First-principles data

| crystal | case | method | remark | result |
|---|---|---|---|---|
| Ruddlesden–Popper (RP) compound Ba4Hf3O10 | epitaxial (001) film, +2% in-plane biaxial strain, I4/mmm symmetry | r2SCAN+rVV10 | not checked against measurements; functionals give different space groups | calculated band gap 3.97 eV |
| one P atom + pristine 1L-WSe2 (1H phase, no substrate) | - | r2SCAN+rVV10 | r2SCAN+rVV10 missed the one such barrier measured; bonds of the sheet break open | energy relative to the free atom (at the transition state for passing through) 1.67 eV |
| (100)-oriented Si0.5Ge0.5 in the 2×1 dimer reconstruction with one chemisorbed H at every dimer atom | In atom (in C2H6In; bonded to 2 C, and to Si of the surface) of the adsorbed product of the step Si-H* + InMe3 → Si-InMe2* + CH4, coverage 0.82 × 10¹⁴ cm⁻² | PBEsol ΔSCF on r2SCAN+rVV10 geometries | not checked against measurements; one random arrangement of the alloy; the product may have lower forms | core-level In 3d5/2 binding-energy shift (relative to In bonded to 3 C in gaseous InMe3) -1.42 eV |
| non-crystalline In-Zn oxide of metal composition In:Zn = 1:2 | O atom (neighbours Zn at 1.94 Å (which has 5 O), Zn at 1.97 Å (4 O), Zn at 1.97 Å (5 O), Zn at 2.02 Å (4 O); 2.39 Å from the defect) at interstitial H (charge -1; as H on metal; nearest metals Zn at 1.7 Å, Zn at 1.7 Å, Zn at 2.6 Å, Zn at 2.7 Å and Zn at 2.9 Å) | HSE06 on r2SCAN geometries | such values missed their lab check; a learned potential made the glass; usually not the lowest form at this charge; includes a lasting rearrangement of the glass | quadrupole coupling C_Q of ¹⁷O 2.16 MHz; field-gradient asymmetry η 0.48 |